Simulation summary

compound; case; theory; remark; work function [eV]
PbGeCTe; atomically thin sheet, in-plane ε_xx = ε_yy = +2%; PBE; doubtful; 3.3
SnSTe; sheet; r2SCAN; doubtful; 5.1